Task: estimate the r2SCAN meta-GGA result for tetragonal Sr₂Pt₄Ge₃Sb in P-4m2, No. 115.
Answer: computed band gap with SOC 0.00 eV

Q: What does r2SCAN meta-GGA give for cubic SrCu₄Sn₁₂ intermetallic in Im-3, No. 204?
A: The computed band gap with SOC is 0.00 eV.

Q: What does HSE06 hybrid DFT give for orthorhombic cobalt tantalum telluride (CoTaTe₅) in Cmcm, No. 63?
A: The computed band gap with SOC is 0.00 eV.

Q: What does r2SCAN meta-GGA give for Ca4Au3Ge in I4/mmm?
A: The computed band gap with SOC is 0.00 eV.

Q: What does r2SCAN meta-GGA give for RhPdAuSn in Pmmm?
A: The computed band gap with SOC is 0.00 eV.

Task: estimate the r2SCAN meta-GGA result for TaPd12Cu6 in R-3.
Answer: computed band gap with SOC 0.00 eV

Task: estimate the r2SCAN meta-GGA result for trigonal AuAsTeO₆ in P-31c, No. 163.
Answer: computed band gap with SOC 0.00 eV

Q: What does HSE06 hybrid DFT give for monoclinic zirconium nickel platinum arsenide (Zr₃Ni₂Pt₂As₄) in Pm, No. 6?
A: The computed band gap with SOC is 0.00 eV.

Task: estimate the r2SCAN meta-GGA result for orthorhombic La₃Ag₂Au intermetallic in Cmmm, No. 65.
Answer: computed band gap with SOC 0.00 eV

Task: estimate the HSE06 hybrid DFT result for orthorhombic nickel indium niobium sulfide (NiInNbS₃) in Cmcm, No. 63.
Answer: computed band gap with SOC 0.00 eV

Task: estimate the r2SCAN meta-GGA result for tetragonal HfPd₆Ga intermetallic in P4/mmm, No. 123.
Answer: computed band gap with SOC 0.00 eV

Q: What does HSE06 hybrid DFT give for monoclinic Ag₂InBi₂ intermetallic in P2₁/m, No. 11?
A: The computed band gap with SOC is 0.00 eV.

Task: estimate the r2SCAN meta-GGA result for tetragonal HfZr₂Pt₂ intermetallic in P4/mbm, No. 127.
Answer: computed band gap with SOC 0.00 eV

Q: What does r2SCAN meta-GGA give for cubic Sc₂HgTl intermetallic in Fm-3m, No. 225?
A: The computed band gap with SOC is 0.00 eV.

Q: What does r2SCAN+U give for tetragonal Li₂CeCmMo₄O₁₆ in P-4, No. 81?
A: The computed band gap with SOC is 0.76 eV.

Q: What does HSE06 hybrid DFT give for orthorhombic indium selenide (In₃Se₂) in Fdd2, No. 43?
A: The computed band gap with SOC is 0.00 eV.